r2SCAN on r2SCAN+rVV10 geometries run on (0001)-oriented β-Si3N4 with surface concentrations of 6.0 × 10¹⁴ NH2/cm² and 6.0 × 10¹⁴ NH/cm², surface N atom (bonded to 2 H and Si, and to Hf of the adsorbate; donating an H bond to N; 0.2 Å above the adsorbate-free surface's top heavy atom) beside the adsorbed product of the step N-Hf(NEtMe)3* + N2H4 → N-Hf(NEtMe)2(NHNH2)* + HNEtMe (earlier: Hf(NEtMe)4 binds at N-H and loses NEtMe as HNEtMe), 0.67 nm⁻² coverage (remark: the product may have lower forms) finished: ground-state q_Bader(N) = -1.68 e, Bader charge of N with the core hole (hole charge included) = -1.46 e
r2SCAN on r2SCAN+rVV10 geometries run on AlN(10-10) with coadsorbed NH2 and H, one on each first-layer Al and N atom, respectively, surface N atom (bonded to 2 H and Al, and to Al of the adsorbate; donating an H bond to N; level with the adsorbate-free surface's top heavy atom) beside the adsorbed product of the step N-H* + N-AlMe2* → (N)2AlMe* + CH4 (earlier: AlMe3 monomer binds at N-H and loses Me as CH4), 1.08 nm⁻² coverage (remark: the product may have lower forms) finished: ground-state q_Bader(N) = -1.75 e, Bader charge of N with the core hole (hole charge included) = -1.48 e
r2SCAN on r2SCAN+rVV10 geometries run on Mo(110), with half a layer of O in threefold hollows (2×1), N atom (bonded to 2 C and Hf, and to 2 Mo of the surface) of intact adsorbed Hf(NMe2)4, coverage 0.89 per nm² (remark: partly dissociated, with a bond stretched by over 18%; at best metastable, as a reacted form is lower) finished: ground-state q_Bader(N) = -1.25 e, Bader charge of N with the core hole (hole charge included) = -1.19 e, gain in QTAIM electron population of the adsorbate due to the core hole (exaggerates the charge transfer) = 0.51
r2SCAN on r2SCAN+rVV10 geometries run on a-SiO2 (4.1 OH/nm²), N atom (in a molecule with no bond to the surface; bonded to 2 C and Si; accepting an H bond from O; one of 2 alike) of intact adsorbed SiH(NMe2)3, 0.69 nm⁻² coverage (remark: one small patch, and a learned potential made the glass; the surface is metastable, as it has a lower form) finished: ground-state q_Bader(N) = -1.55 e, Bader charge of N with the core hole (hole charge included) = -1.34 e, gain in QTAIM electron population of the adsorbate due to the core hole (exaggerates the charge transfer) = 0.10, range of initial-state N 1s core-level shifts among like atoms (max − min) = 0.25 eV
r2SCAN on r2SCAN+rVV10 geometries run on Ru(0001)-(2×2) with 0.25 ML of O in hcp sites, N atom (bonded to N, and to Ru of the surface) of intact adsorbed N2, 0.99 nm⁻² coverage finished: ground-state q_Bader(N) = -0.49 e, Bader charge of N with the core hole (hole charge included) = -0.78 e, gain in QTAIM electron population of the adsorbate due to the core hole (exaggerates the charge transfer) = 0.92
r2SCAN on r2SCAN+rVV10 geometries run on hydroxylated monoclinic ZrO2(-111), with 4.5 bridging OH per nm², N atom (in C9H24HfN3; bonded to 2 C and Hf) of the adsorbed product of the step O-H* + Hf(NEtMe)4 → O-Hf(NEtMe)3* + HNEtMe, coverage 0.75 per nm² (remark: the product may have lower forms) finished: ground-state q_Bader(N) = -1.30 e, Bader charge of N with the core hole (hole charge included) = -1.21 e, gain in QTAIM electron population of the adsorbate due to the core hole (exaggerates the charge transfer) = 0.20
r2SCAN on r2SCAN+rVV10 geometries run on clean TiN(100) surface, N atom (bonded to H and 2 C, and to Ti of the surface) of intact adsorbed HNMe2, 0.86 nm⁻² coverage (remark: the hole is probably overscreened in this small cell) finished: Bader charge of N with the core hole (hole charge included) = -1.28 e, gain in QTAIM electron population of the adsorbate due to the core hole (exaggerates the charge transfer) = 0.59